compound	case	theory	remark	result
Si0.5Ge0.5(100)-2×1 with 1 ML of H (one on every dimer atom)	surface Ge atom (bonded to H, Si and Ge, and to In of the adsorbate; 0.2 Å above the adsorbate-free surface's top heavy atom; one of 2 alike) beside reacted InMe3 (split into CH3In (on Ge) and 2 × CH3 (on Si)), surface coverage 0.82 nm⁻²	HSE06 ΔSCF on r2SCAN+rVV10 geometries	its lab check passed, but had no case like this; one random arrangement of the alloy; a 3p hole stands in for the 3d one; other products may be lower	E_B(Ge 3d5/2) (adsorbate-free surface E_vac = 0, calibrated to one experimental line) 33.70 eV; Ge 3d5/2 CLS relative to the substrate component 0.01 eV
H-terminated Ge(100)-(2×1) (one H per dimer atom)	surface Ge atom (bonded to 4 Ge; 1.3 Å below the surface's top heavy atom; one of 8 alike)	r2SCAN ΔSCF on r2SCAN+rVV10 geometries	a 3p hole stands in for the 3d one	Ge 3d5/2 core-electron binding energy (CEBE) relative to vacuum after calibration to a single measured line 33.65 eV; Ge 3d5/2 CLS relative to the substrate component 0.00 eV; ΔBE_initial(Ge 3d5/2) vs. substrate peak -0.06 eV; screening component of the substrate-referenced germanium 3d5/2 binding-energy shift 0.06 eV